First-principles data

r²SCAN gives PbCu3Ti2O7 [P63/mcm] a volume of 12.1 Å³/atom. r²SCAN predicts that BiVTeO6 [P-42_1m] has an electronic permittivity by r2SCAN of 5.50. r²SCAN gives the (211) surface of ScSi [Pnma] a surface energy of 1.42 J/m2. r²SCAN predicts that the RbHg2GaO4(110) surface [P4_2/n] has an ionization potential of 5.90 eV.